crystal; space group; case; functional; remark; result; expt.
zinc-blende GaN; F-43m; (110) surface, 11.1 Å film; PBEsol+D3(BJ); doubtful: it includes the strain energy of another functional's geometry; surface formation energy 2.48 J/m^2; -
ordered Zn0.5Cd0.5O; P-4m2, #115; -; GGA-PBE; -; "modulus of rigidity (Hill average) 26.28 GPa; isotropic Young's modulus in the Voigt–Reuss–Hill (VRH) scheme 73.00 GPa; energy relative to the composition-weighted average of CdO and ZnO in their F-43m forms 22.76 meV per atom; ν_H 0.389; longitudinal sound velocity v_l (polycrystalline) 4.901 km s⁻¹; transverse acoustic velocity v_T in polycrystalline form 2.091 km s⁻¹"; -
manganese bismuth; P63/mmc, #194; -; DFT-LDA; -; calculated E_gap 0.00 eV; band gap 0 eV (low-temperature phase, NiAs type, metallic, no gap)
hexagonal cesium cadmium bromide; -; Sb_Cd defect, 1 in every 6 substituted; GGA-PBEsol; doubtful: the moment doesn't fit the electron count, so bands are partly filled on this k-mesh; "total spin magnetic moment of the cell 0.824 μ_B; maximum local spin moment 0.247 μ_B"; -
barium orthostannate; -; film with its surfaces parallel to the (001) planes, slab thickness of about 13 Å; DFT-LDA; -; "unit cell dimension a 4.103 angstrom; average nearest-neighbor distance ⟨d_NN⟩ 2.228 angstrom"; -
Sc2TaNbO8; Immm; (001) surface, 6.8 Å film; RPBE; -; VBM depth below vacuum 6.88 eV; -
AlGaN2; P-4m2; neutral Ga vacancy, 32-atom cell, from the pure elements; r2SCAN+D3(BJ)-ATM; doubtful: the cell, or its vacuum, may be too small for this result; defect formation energy 7.32 eV; -
Sn4In3SbSe10; Pm, #6; -; revPBE; -; density of states within about 0.4 eV of the Fermi energy 0.258 states/eV per atom; -
Sr2HfRuO6; I4/m, #87; (100) surface, 5.7 Å thick film; GGA-PBE; -; surface formation energy 1.08 J/m^2; -
Ba2ScTaO6; P4/mmm, #123; -; GGA-PBEsol; -; mean atomic volume 13.8 Å^3/atom; -
Cu2As; P4/nmm, #129; neutral N_i defect, Cu-rich limit, 24-atom supercell; GGA-PBEsol; -; defect formation energy 2.36 eV; -
ordered PbSe0.5Te0.5; R-3m, #166; (11-20) surface, 6.6 Å thick film; BLYP; -; VBM depth below vacuum 4.06 eV; -
LiAg3Cl4; C2/m, #12; (100) surface, 6.4 Å thick film; GGA-PBE; -; E_vac − E_CBM 3.84 eV; -
TiRh; R-3m; (11-20) surface, 10.2 Å film; GGA-PBEsol; -; surface formation energy 2.01 J/m^2; -
pyrite-type platinum dibismuthide; Pa-3, #205; neutral V_Pt defect, Bi-rich limit, 24-atom supercell; PET-OMat-S (machine-learned potential); -; defect formation energy 0.76 eV; -
orthorhombic platinum silicide; -; neutral V_Pt defect, biaxial ε_∥ = -2% on (001), 32 atoms/cell; GGA-PBEsol; -; "mean radial shift ⟨Δr⟩ of the defect's first neighbours (negative if inward) -0.105 angstrom; maximum atomic displacement in the host lattice 0.224 angstrom"; -